Relaxed structures from a DFT study of Hf on Al's site in InAlP2 (P-4m2)

They can include metastable forms and reference structures, such as a clean host or a free molecule. Learned potentials proposed many of the starting structures, and made any amorphous part.

A periodic cell (Al11HfIn12P24, charge +1), relaxed in r2SCAN:
48
Lattice="-4.0164 -8.0328 -5.6938 4.0164 -8.0328 5.6938 -8.0328 4.0164 5.6938" pbc="T T T"
Al -6.086 -6.026 -2.841
Hf -2.01 -6.031 -2.837
P -2.023 -12.071 -1.555
P -6.026 -8.033 -1.556
P -6.016 -4.013 -1.563
P -2.008 -8.137 -1.491
P -2.013 -3.924 -1.495
In -4.061 -8.042 0.037
In -8.029 -4.054 -0.031
In -4.061 -4.01 0.042
P -0.089 -14.059 1.504
P -7.943 -2.003 1.507
P -4.024 -10.053 1.56
P -0.01 -10.057 1.557
P -8.024 -6.027 1.55
P -4.012 -6.026 1.559
P 0 -6.03 1.55
P -3.993 -1.992 1.556
P 0.004 -2 1.562
Al -6.034 -10.039 2.842
Al -2.02 -10.032 2.847
Al -10.033 -6.075 2.828
Al -6.021 -6.022 2.848
Al -2.003 -6.019 2.848
Al -5.969 -2 2.87
Al -1.998 -2.013 2.856
P -6.027 -12.043 4.138
P -6.02 -8.032 4.135
P -1.999 -8.027 4.134
P 1.993 -8.012 4.137
P -6.013 -4.016 4.14
P -2.001 -4.017 4.139
P -6.024 0.012 4.145
In -8.036 -7.999 5.651
In -4.007 -7.984 5.664
In -0.006 -8.025 5.696
In -7.985 -4.026 5.719
In -4.003 -4.009 5.688
In -0.007 -4.016 5.695
In -7.992 0.004 5.727
In -4.014 0 5.691
P -4.025 -6.012 7.245
P -0.035 -6.021 7.24
P -4.016 -2.006 7.236
Al -6.033 -5.978 8.522
Al -2.024 -6.019 8.541
Al -6.019 -2.009 8.525
In -4.025 -4.059 11.349

A periodic cell (Al11HfIn12P24, charge -1, atomic moments summing to 1 μB), relaxed in r2SCAN:
48
Lattice="-4.0164 -8.0328 -5.6938 4.0164 -8.0328 5.6938 -8.0328 4.0164 5.6938" pbc="T T T"
Al -6.075 -6.041 -2.879
Al -1.996 -10.068 -2.83
Hf -2.001 -6.036 -2.838
P -2.023 -12.069 -1.573
P -6.012 -4.043 -1.584
P -2.011 -8.146 -1.483
P -6.03 -8.03 -1.545
P -2.005 -3.914 -1.494
In -0.025 -12.053 -0.019
In -4.027 -8.055 0.028
In 0.008 -8.057 0.014
In -8.033 -8.018 0.007
In -7.998 -4.012 -0.02
In -4.022 -3.982 0.007
In 0.002 -3.972 0.018
P -0.106 -14.064 1.495
P -4.018 -6.014 1.547
P 0.011 -6.017 1.528
P -7.917 -2.002 1.501
P -4.039 -10.062 1.582
P 0.004 -10.059 1.554
P -8.027 -6.015 1.555
P -3.981 -1.988 1.576
P 0.023 -1.985 1.575
Al -2.007 -10.055 2.839
Al -6.018 -6.019 2.848
Al -1.994 -6.021 2.82
Al 1.999 -6.027 2.836
Al -5.977 -1.991 2.849
Al -6.039 -10.05 2.875
Al 1.993 -10.015 2.861
Al -1.98 -1.999 2.855
P -6.023 -8.028 4.144
P -1.998 -8.029 4.104
P 1.99 -8.016 4.119
P -6.018 -4.009 4.143
P -2.003 -4.019 4.131
P -6.032 -12.062 4.155
P -6.026 0.012 4.154
In -3.989 -8.023 5.682
In -0.005 -8.037 5.687
In 3.987 -8.042 5.675
In -4.013 -4.013 5.693
In 0.001 -4.019 5.692
P -4.039 -6.014 7.245
P -0.056 -6.03 7.24
P -4.017 -2.001 7.248
Al -2.043 -6.023 8.547

A periodic cell (Al11HfIn12P24, atomic moments summing to 0.5 μB), relaxed in r2SCAN:
48
Lattice="-4.0164 -8.0328 -5.6938 4.0164 -8.0328 5.6938 -8.0328 4.0164 5.6938" pbc="T T T"
Al -6.112 -6.029 -2.857
Hf -2.017 -6.027 -2.854
P -2.029 -12.082 -1.565
P -6.036 -8.034 -1.556
P -6.034 -4.021 -1.568
P -2.018 -8.157 -1.508
P -2.021 -3.894 -1.512
In -0.021 -12.036 -0.029
In -8.031 -8.028 0.005
In -4.042 -8.047 0.016
In -8.027 -4.031 -0.012
In -4.045 -4.002 0.016
In 0.007 -4.002 0.01
P -0.141 -14.055 1.503
P -0.02 -10.048 1.542
P -4.016 -6.023 1.544
P -0.008 -6.025 1.529
P -7.903 -2 1.505
P -4.039 -10.052 1.561
P -8.023 -6.025 1.555
P -3.974 -1.992 1.553
P 0.013 -1.999 1.552
Al -2.025 -10.043 2.839
Al 1.978 -9.983 2.838
Al -10.036 -6.082 2.841
Al -6.017 -6.022 2.848
Al -2.004 -6.021 2.831
Al -1.983 -2.006 2.846
Al -6.042 -10.044 2.855
Al -5.954 -1.996 2.853
P -6.026 -8.032 4.142
P -2.009 -8.027 4.117
P 1.982 -8.002 4.127
P -6.011 -4.013 4.137
P -2.005 -4.017 4.127
P -6.022 0.01 4.149
P -6.04 -12.046 4.151
In -4.003 -8.004 5.677
In -0.013 -8.026 5.689
In 3.986 -8.046 5.671
In -8.016 -4.026 5.694
In -4.005 -4.01 5.69
In -0.01 -4.019 5.693
P -4.043 -6.009 7.245
P -0.069 -6.024 7.239
P -4.024 -2.005 7.243
Al -2.048 -6.02 8.548
Al -6.037 -2.009 8.52

A periodic cell (Al23HfIn24P48, charge +1), relaxed in r2SCAN:
96
Lattice="0 8.0328 11.3876 8.0328 -12.0491 0 8.0328 12.0491 0" pbc="T T T"
In 8.041 -0.003 0.002
In 12.043 -0.003 0.002
In 8.038 4.015 -0.001
In 12.044 4.016 -0.001
P 7.942 -10.043 1.494
P 8.029 -6.021 1.549
P 12.049 -2.008 1.55
P 4.106 2.009 1.498
P 8.053 2.006 1.545
P 12.026 2.007 1.544
P 4.019 6.031 1.549
P 8.034 6.016 1.548
P 12.049 6.018 1.549
P 4.018 -2.021 1.553
P 8.032 -2.007 1.551
P 8.03 10.03 1.551
Al 6.018 -6.023 2.846
Al 10.04 -5.962 2.83
Al 6.029 -2.016 2.848
Al 10.04 -1.994 2.843
Al 6.029 6.027 2.844
Al 10.04 6.006 2.842
Al 6.018 10.035 2.846
Al 10.04 9.974 2.834
Hf 2.006 2.007 2.858
Al 6.082 2.008 2.861
Al 10.038 2.006 2.854
Al 13.997 2.006 2.858
P 6.026 -4.02 4.142
P 10.043 -3.989 4.146
P 6.034 -0.004 4.14
P 10.042 0.001 4.143
P 14.051 -0.004 4.141
P 6.035 4.019 4.141
P 10.042 4.01 4.142
P 14.051 4.015 4.14
P 6.027 8.03 4.14
P 10.042 7.999 4.147
P 2.01 4.118 4.201
P 10.038 11.945 4.202
In 8.032 -4.012 5.69
In 4.066 -0.012 5.729
In 8.043 -0.001 5.699
In 12.041 -0.002 5.699
In 4.067 4.027 5.73
In 8.044 4.014 5.698
In 12.04 4.012 5.697
In 16.018 4.03 5.728
In 4.021 8.039 5.691
In 8.031 8.021 5.692
In 12.053 8.021 5.692
In 7.982 12.034 5.735
P 8.032 -2.011 7.244
P 4.015 2.008 7.248
P 8.031 2.006 7.245
P 12.051 2.005 7.244
P 8.035 6.019 7.244
P 12.044 6.017 7.242
P 4.017 10.038 7.246
P 12.053 10.024 7.249
P 8.033 14.059 7.248
P 8.025 -6.011 7.253
P 4.024 6.038 7.251
P 8.029 10.02 7.255
Al 6.029 -2.014 8.541
Al 10.04 -2.011 8.532
Al 6.027 2.014 8.542
Al 10.04 2.014 8.534
Al 2.008 6.016 8.536
Al 6.033 6.019 8.543
Al 10.039 6.021 8.542
Al 14.044 6.017 8.54
Al 6.017 10.032 8.543
Al 10.041 10.037 8.544
Al 6.02 14.061 8.542
Al 10.039 14.057 8.548
P 6.012 -0.001 9.826
P 10.042 -0.002 9.826
P 2.009 4.015 9.836
P 6.026 4.016 9.838
P 10.042 4.014 9.836
P 14.06 4.015 9.838
P 2.008 8.03 9.828
P 6.035 8.025 9.838
P 10.043 8.029 9.833
P 14.046 8.027 9.83
P 6.039 12.047 9.825
P 10.042 12.047 9.83
In 8.024 0.046 11.349
In 4.026 12.096 11.35
In 4.018 4.004 11.384
In 8.035 4.025 11.384
In 12.049 4.025 11.383
In 4.022 7.982 11.356
In 8.033 16.052 11.385
In 8.025 20.032 11.353

A periodic cell (Al23HfIn24P48, atomic moments summing to 0.5 μB), relaxed in r2SCAN:
96
Lattice="0 8.0328 11.3876 8.0328 -12.0491 0 8.0328 12.0491 0" pbc="T T T"
In 4.017 -4.017 -0.001
In 8.037 -4.014 0.003
In 12.051 -4.015 0.002
In 8.04 0.003 0.002
In 12.047 -0.001 0.002
P 7.918 -10.043 1.475
P 4.086 2.014 1.503
P 8.046 2.013 1.544
P 12.022 2.009 1.546
P 8.032 6.018 1.544
P 12.05 6.022 1.547
P 8.032 -6.023 1.556
P 4.014 -2.015 1.558
P 8.032 -2.006 1.551
P 12.051 -2.008 1.55
P 4.019 6.029 1.551
P 8.032 10.032 1.554
Al 6.02 -6.025 2.848
Al 10.046 -5.973 2.842
Al 6.025 -2.011 2.848
Al 10.041 -1.995 2.844
Al 6.056 2.01 2.84
Al 10.033 2.005 2.849
Al 14.004 2.005 2.85
Al 6.027 6.026 2.844
Al 10.039 6.005 2.839
Al 6.022 10.038 2.85
Al 10.04 9.987 2.848
Hf 1.976 2.008 2.857
P 6.027 -4.019 4.145
P 10.044 -3.989 4.149
P 6.032 0.001 4.136
P 10.044 0.002 4.145
P 14.06 -0.002 4.144
P 6.034 4.017 4.135
P 10.045 4.008 4.138
P 14.061 4.014 4.138
P 6.025 8.03 4.144
P 10.039 7.996 4.145
P 2.029 4.123 4.201
P 10.04 11.943 4.204
In 8.033 -4.014 5.699
In 4.049 -0.014 5.719
In 8.036 0 5.696
In 12.053 0.001 5.698
In 8.04 4.009 5.689
In 12.05 4.011 5.688
In 16.052 4.044 5.716
In 4.055 4.056 5.725
In 4.02 8.037 5.7
In 8.031 8.02 5.697
In 12.049 8.025 5.694
In 8.009 12.023 5.736
P 8.035 -2.006 7.249
P 4.014 2.017 7.238
P 8.03 2.007 7.247
P 12.052 2.011 7.243
P 8.035 6.01 7.242
P 12.042 6.013 7.239
P 4.013 10.044 7.248
P 8.033 14.068 7.238
P 8.024 -6.008 7.267
P 4.029 6.05 7.276
P 8.024 10.01 7.264
P 12.053 10.026 7.255
Al 6.028 -2.015 8.542
Al 10.041 -2.008 8.546
Al 6.018 2.016 8.536
Al 10.042 2.009 8.537
Al 2.008 6.026 8.548
Al 10.039 6.019 8.54
Al 14.041 6.018 8.539
Al 6.018 10.031 8.541
Al 10.039 10.036 8.543
Al 6.03 14.066 8.528
Al 10.039 14.061 8.535
Al 6.039 6.027 8.55
P 6.013 0.004 9.817
P 10.054 0.004 9.833
P 2.009 4.015 9.835
P 6.029 4.017 9.839
P 10.043 4.013 9.836
P 14.057 4.015 9.835
P 2.015 8.031 9.836
P 6.044 8.029 9.833
P 10.046 8.027 9.833
P 14.04 8.021 9.822
P 6.048 12.057 9.8
P 10.046 12.051 9.825
In 8.025 0.035 11.352
In 4.039 8.008 11.372
In 16.051 7.995 11.352
In 4.057 12.073 11.361
In 8.036 12.05 11.376
In 12.048 12.05 11.383
In 8.032 16.061 11.386

A periodic cell (Al23HfIn24P48, charge -1, atomic moments summing to 1 μB), relaxed in r2SCAN:
96
Lattice="0 8.0328 11.3876 8.0328 -12.0491 0 8.0328 12.0491 0" pbc="T T T"
In 8.031 -4.014 0.001
In 12.057 -4.019 0
In 4.049 -0.008 0.002
In 12.052 0.002 0.001
P 7.874 -10.041 1.49
P 4.109 2.007 1.527
P 8.058 2.009 1.537
P 12.002 2.009 1.545
P 4.016 6.033 1.548
P 8.031 6.013 1.54
P 12.049 6.019 1.541
P 8.032 -6.012 1.558
P 4.013 -2.025 1.553
P 8.031 -2.004 1.551
P 12.045 -2.007 1.551
P 8.032 10.023 1.558
Al 6.02 -6.032 2.846
Al 6.02 -2.01 2.846
Al 10.037 -1.981 2.849
Hf 1.963 2.001 2.835
Al 6.071 2.008 2.831
Al 10.029 2.003 2.847
Al 13.981 2.008 2.848
Al 6.023 6.019 2.84
Al 10.038 5.99 2.837
Al 6.021 10.042 2.849
Al 10.048 -5.958 2.856
Al 10.045 9.966 2.859
P 6.024 -4.021 4.139
P 6.035 -0.001 4.137
P 14.057 0 4.145
P 6.037 4.013 4.133
P 10.046 3.998 4.14
P 14.055 4.013 4.144
P 6.024 8.028 4.138
P 10.037 7.968 4.144
P 10.041 -3.965 4.152
P 10.044 0.011 4.152
P 2.022 4.133 4.165
P 10.044 11.921 4.178
In 8.048 -8 5.697
In 8.03 -4.012 5.699
In 4.024 -0.018 5.7
In 8.031 -0.005 5.698
In 12.058 -0.005 5.702
In 4.025 4.05 5.698
In 8.037 4.012 5.687
In 12.053 4.015 5.691
In 4.02 8.038 5.7
In 8.031 8.018 5.696
In 12.048 8.022 5.691
In 8.038 12.028 5.715
P 4.004 2.014 7.225
P 8.031 2.006 7.246
P 12.046 2.01 7.242
P 8.034 6.008 7.246
P 12.04 6.016 7.246
P 8.033 14.07 7.225
P 8.023 -6.005 7.268
P 8.034 -2.009 7.256
P 4.02 6.042 7.267
P 4.008 10.04 7.256
P 8.021 10.012 7.258
P 12.052 10.021 7.253
Al 6.022 -2.017 8.543
Al 6.007 2.013 8.522
Al 10.041 1.999 8.544
Al 6.031 6.024 8.54
Al 10.037 6.016 8.542
Al 14.045 6.023 8.537
Al 6.021 10.029 8.54
Al 10.037 10.033 8.538
Al 6.035 14.061 8.517
Al 10.034 14.061 8.525
Al 10.039 -2.01 8.558
Al 2.006 6.035 8.554
P 6.015 0.007 9.811
P 10.052 0 9.847
P 2.006 4.013 9.831
P 6.028 4.012 9.826
P 10.043 4.009 9.838
P 14.057 4.013 9.823
P 6.042 8.02 9.823
P 10.047 8.025 9.833
P 14.046 8.021 9.823
P 6.041 12.056 9.797
P 10.044 12.05 9.82
P 2.017 8.033 9.852
In 8.02 0.022 11.372
In 4.019 4.017 11.381
In 8.037 8.033 11.385
In 16.052 8.009 11.376
In 8.031 12.046 11.371
In 12.05 12.046 11.377
In 4.058 12.051 11.384
In 8.03 16.062 11.384

A periodic cell (Al11HfIn12P24, charge +1), relaxed in HSE06 with forces of up to 0.11 eV/Å left:
48
Lattice="-4.0164 -8.0328 -5.6938 4.0164 -8.0328 5.6938 -8.0328 4.0164 5.6938" pbc="T T T"
Al -6.09 -6.029 -2.838
Hf -2.007 -6.028 -2.84
P -2.022 -12.072 -1.554
P -6.028 -8.034 -1.551
P -6.022 -4.016 -1.559
P -2.008 -8.148 -1.479
P -2.011 -3.908 -1.482
In -8.029 -8.036 0.002
In -4.064 -8.044 0.042
In -8.031 -4.055 -0.032
In -4.064 -4.005 0.044
P -0.105 -14.058 1.488
P -8.026 -6.027 1.546
P 0 -6.028 1.549
P -7.925 -2 1.488
P -4.024 -10.055 1.558
P -0.009 -10.053 1.554
P -4.013 -6.023 1.554
P -3.99 -1.99 1.554
P 0.005 -2 1.556
Al -6.033 -10.041 2.844
Al -2.019 -10.036 2.847
Al -10.033 -6.079 2.828
Al -6.021 -6.021 2.847
Al -2.004 -6.019 2.849
Al -5.964 -2 2.872
Al -1.995 -2.012 2.857
P -6.028 -12.047 4.138
P -6.023 -8.032 4.135
P -1.998 -8.03 4.132
P 1.992 -8.014 4.141
P -6.012 -4.016 4.143
P -2.005 -4.017 4.142
P -6.021 0.011 4.147
In -8.038 -7.994 5.65
In -4.005 -7.981 5.656
In -0.006 -8.025 5.697
In -7.981 -4.024 5.725
In -4.004 -4.009 5.693
In -0.006 -4.017 5.694
In -7.987 0.005 5.731
P -4.026 -6.014 7.24
P -0.034 -6.02 7.236
P -4.017 -2.006 7.237
Al -6.032 -5.973 8.522
Al -2.024 -6.022 8.539
Al -6.019 -2.01 8.529
In -4.025 -4.061 11.347

A periodic cell (Al11HfIn12P24, charge -1, net moment 2 μB), relaxed in HSE06:
48
Lattice="-4.0164 -8.0328 -5.6938 4.0164 -8.0328 5.6938 -8.0328 4.0164 5.6938" pbc="T T T"
Al -6.08 -6.039 -2.879
Hf -2.006 -6.039 -2.842
P -2.029 -12.078 -1.567
P -6.007 -4.043 -1.575
P -2.006 -8.156 -1.474
P -6.031 -8.029 -1.541
P -2.006 -3.908 -1.494
In -0.026 -12.049 -0.021
In -4.027 -8.053 0.024
In -8.034 -8.02 0.007
In -7.996 -4.013 -0.019
In -4.016 -3.987 0.01
In -0.002 -3.968 0.019
P -0.12 -14.06 1.484
P -4.016 -6.019 1.542
P 0 -6.016 1.521
P -7.907 -1.999 1.493
P -4.033 -10.058 1.569
P 0.001 -10.062 1.557
P -8.021 -6.015 1.552
P -3.976 -1.988 1.566
P 0.027 -1.981 1.575
Al -2.009 -10.056 2.845
Al -1.998 -6.014 2.827
Al -5.971 -1.99 2.845
Al -6.036 -10.049 2.865
Al 1.995 -10.009 2.862
Al -10.024 -6.06 2.868
Al -6.014 -6.026 2.853
Al -1.978 -1.999 2.857
P -1.995 -8.025 4.109
P 1.983 -8.008 4.122
P -6.019 -4.01 4.14
P -2.009 -4.014 4.143
P -6.03 -12.052 4.162
P -6.02 -8.036 4.153
P -6.03 0.011 4.159
In -3.985 -8.021 5.678
In -0.008 -8.033 5.688
In 3.984 -8.041 5.674
In -8.018 -4.045 5.712
In -4.018 -4.021 5.693
In -0.004 -4.018 5.694
P -4.033 -6.021 7.243
P -0.06 -6.026 7.235
P -4.016 -2.008 7.237
Al -6.037 -2.01 8.518
Al -2.041 -6.019 8.554

A periodic cell (Al11HfIn12P24, net moment 1 μB), relaxed in HSE06:
48
Lattice="-4.0164 -8.0328 -5.6938 4.0164 -8.0328 5.6938 -8.0328 4.0164 5.6938" pbc="T T T"
Al -6.105 -6.03 -2.852
P -2.023 -12.084 -1.555
P -6.026 -4.022 -1.558
P -2.008 -8.168 -1.491
P -6.03 -8.034 -1.546
P -2.009 -3.886 -1.5
In -8.028 -8.032 0.007
In -4.037 -8.047 0.023
In -8.02 -4.032 -0.01
In -4.037 -4.004 0.019
P -0.14 -14.059 1.497
P -0.013 -10.05 1.544
P -4.011 -6.023 1.544
P -0.001 -6.026 1.532
P -7.887 -1.998 1.498
P -3.965 -1.994 1.55
P -4.031 -10.055 1.559
P -8.019 -6.028 1.551
P 0.018 -2 1.553
Al -2.018 -10.043 2.844
Al 1.988 -9.982 2.84
Al -10.03 -6.085 2.845
Al -6.014 -6.024 2.85
Al -1.999 -6.019 2.835
Hf -10.038 -2.014 2.847
Al -6.033 -10.045 2.857
Al -5.944 -1.998 2.855
Al -1.977 -2.007 2.853
P -6.022 -8.034 4.149
P -1.999 -8.027 4.124
P 1.989 -8.002 4.136
P -6.007 -4.015 4.144
P -2.004 -4.018 4.137
P -6.031 -12.047 4.158
P -6.018 0.009 4.153
In 3.996 -8.051 5.672
In -8.046 -8.021 5.668
In -3.996 -8.005 5.674
In -0.007 -8.026 5.693
In -8.006 -4.028 5.704
In -4.004 -4.011 5.694
In -0.006 -4.02 5.695
In -8.015 0.013 5.711
P -4.035 -6.013 7.24
P -0.063 -6.023 7.239
P -4.015 -2.007 7.243
Al -2.042 -6.02 8.55
Al -6.029 -2.01 8.524

A periodic cell (Al11HfIn12P24, charge +1), relaxed in DD-RSH-CAM with forces of up to 0.14 eV/Å left:
48
Lattice="-4.0164 -8.0328 -5.6938 4.0164 -8.0328 5.6938 -8.0328 4.0164 5.6938" pbc="T T T"
Al -6.094 -6.029 -2.838
Hf -2.007 -6.029 -2.839
P -2.023 -12.074 -1.559
P -6.028 -8.034 -1.557
P -6.02 -4.016 -1.566
P -2.009 -8.155 -1.482
P -2.012 -3.902 -1.485
In -8.029 -8.036 0.001
In -4.065 -8.045 0.043
In -8.03 -4.055 -0.033
In -4.065 -4.004 0.045
P -0.111 -14.058 1.491
P -7.919 -2 1.492
P -4.025 -10.056 1.565
P -0.009 -10.055 1.56
P -8.026 -6.027 1.552
P -4.014 -6.023 1.56
P -0.001 -6.028 1.554
P -3.988 -1.99 1.56
P 0.006 -1.999 1.563
Al -6.034 -10.041 2.844
Al -2.019 -10.036 2.848
Al -10.033 -6.083 2.828
Al -6.021 -6.021 2.847
Al -2.004 -6.019 2.849
Al -5.961 -2 2.873
Al -1.994 -2.012 2.858
P -6.028 -12.046 4.132
P -6.023 -8.031 4.129
P -1.997 -8.029 4.125
P 1.991 -8.011 4.135
P -6.012 -4.016 4.137
P -2.005 -4.017 4.136
P -6.021 0.011 4.142
In -8.038 -7.994 5.649
In -4.004 -7.98 5.655
In -0.006 -8.025 5.696
In -7.98 -4.026 5.726
In -4.003 -4.009 5.692
In -0.006 -4.016 5.694
In -7.987 0.006 5.732
P -4.027 -6.015 7.245
P -0.037 -6.02 7.241
P -4.016 -2.006 7.242
Al -6.032 -5.97 8.522
Al -2.026 -6.022 8.54
Al -6.019 -2.01 8.527
In -4.025 -4.061 11.346

A periodic cell (Al11HfIn12P24, charge -1, net moment 2 μB), relaxed in DD-RSH-CAM:
48
Lattice="-4.0164 -8.0328 -5.6938 4.0164 -8.0328 5.6938 -8.0328 4.0164 5.6938" pbc="T T T"
Al -6.084 -6.04 -2.88
Hf -2.006 -6.039 -2.842
P -2.029 -12.08 -1.572
P -6.005 -4.045 -1.582
P -2.007 -8.161 -1.477
P -6.032 -8.029 -1.546
P -2.006 -3.903 -1.497
In -0.026 -12.048 -0.023
In -4.03 -8.054 0.026
In -8.034 -8.02 0.007
In -7.995 -4.014 -0.02
In -4.018 -3.987 0.011
In -0.001 -3.966 0.02
P -0.125 -14.061 1.487
P -4.016 -6.019 1.547
P -0.001 -6.016 1.525
P -7.901 -1.998 1.496
P -4.034 -10.059 1.576
P 0.001 -10.063 1.563
P -8.021 -6.014 1.557
P -3.974 -1.988 1.572
P 0.028 -1.981 1.582
Al -2.009 -10.056 2.846
Al -1.998 -6.014 2.827
Al -5.967 -1.989 2.846
Al -6.036 -10.049 2.866
Al 1.995 -10.005 2.862
Al -10.023 -6.063 2.868
Al -6.014 -6.026 2.853
Al -1.977 -1.999 2.858
P -6.019 -8.036 4.147
P -1.995 -8.025 4.102
P 1.983 -8.006 4.117
P -6.019 -4.009 4.134
P -2.009 -4.014 4.137
P -6.03 -12.052 4.157
P -6.03 0.011 4.154
In -3.983 -8.019 5.677
In -0.009 -8.033 5.688
In 3.983 -8.043 5.672
In -8.017 -4.046 5.712
In -4.018 -4.021 5.693
In -0.004 -4.017 5.694
P -4.034 -6.021 7.249
P -0.064 -6.026 7.239
P -4.016 -2.008 7.242
Al -6.037 -2.01 8.517
Al -2.043 -6.019 8.554

A periodic cell (Al11HfIn12P24, net moment 1 μB), relaxed in DD-RSH-CAM with forces of up to 0.11 eV/Å left:
48
Lattice="-4.0164 -8.0328 -5.6938 4.0164 -8.0328 5.6938 -8.0328 4.0164 5.6938" pbc="T T T"
Al -6.109 -6.03 -2.852
P -2.023 -12.086 -1.56
P -6.03 -8.034 -1.552
P -6.025 -4.022 -1.565
P -2.008 -8.173 -1.494
P -2.01 -3.882 -1.504
In -8.028 -8.032 0.007
In -4.038 -8.047 0.024
In -8.019 -4.032 -0.011
In -4.038 -4.004 0.021
P -0.146 -14.059 1.501
P -0.014 -10.052 1.55
P -0.001 -6.027 1.537
P -7.881 -1.998 1.503
P -4.032 -10.055 1.565
P -8.019 -6.028 1.556
P -4.011 -6.023 1.551
P -3.963 -1.994 1.556
P 0.019 -2 1.559
Al -2.018 -10.043 2.844
Al 1.987 -9.979 2.84
Al -10.029 -6.088 2.845
Al -1.999 -6.019 2.836
Hf -10.039 -2.015 2.845
Al -6.034 -10.045 2.858
Al -6.014 -6.024 2.851
Al -5.94 -1.997 2.857
Al -1.976 -2.007 2.853
P -6.021 -8.034 4.143
P -1.999 -8.026 4.118
P 1.99 -8 4.131
P -6.007 -4.014 4.138
P -2.003 -4.018 4.132
P -6.018 0.009 4.149
P -6.029 -12.046 4.152
In 3.997 -8.051 5.671
In -8.046 -8.02 5.667
In -3.995 -8.004 5.673
In -0.007 -8.026 5.693
In -8.005 -4.029 5.704
In -4.004 -4.011 5.694
In -0.006 -4.02 5.695
In -8.015 0.013 5.712
P -4.036 -6.013 7.246
P -0.066 -6.023 7.244
P -4.015 -2.007 7.248
Al -6.028 -2.01 8.524
Al -2.044 -6.02 8.551
